Calculated properties

Compound; Symmetry; Case; Functional; Result
Pt3SSe3Te2; Cm; neutral antisite selenium on the tellurium sublattice (SeTe) (site 1 of 2), 27-atom cell; rVV10; N(E) within ~0.4 eV of EF 0.299 states/eV per atom
VSrO2H; P4/mmm; manganese-on-vanadium substitution (Mn_V), 1 in 8; DFT-r2SCAN; "N(E) within ~0.4 eV of EF 0.244 states/eV per atom; spin polarization P close to the Fermi level 98.74 %; net magnetic moment of the simulation cell (spin only) 18 Bohr magnetons; maximum local spin moment 3.507 Bohr magnetons"